Calculated properties

DFT-r2SCAN predicts that the hydrogen interstitial adjacent to a vanadium dopant on a silicon site in 4H-carborundum (P6_3mc, no. 186) (at a cubic (k) Si lattice site, total spin moment 1 μB in the -1 charge state and 2 μB in the -2 charge state) (remark: this method missed its lab check) has a trap level Et − Ev (-/2-) of 2.25 eV and a trap depth Ec − Et (-/2-) of 0.36 eV.
DD-r2SCAN predicts that a V_O-C_O pair in monoclinic hafnium(IV) oxide (on O bonded to 4 Hf at 2.20 Å on average and O bonded to 3 Hf at 2.08 Å on average, magnetization 1 μB per cell at charge -1 and 0 μB per cell at charge -2, not the lowest-energy form at charge -2) has a trap level Et − Ev (-/2-) of 5.50 eV and a trap depth Ec − Et (-/2-) of 1.08 eV.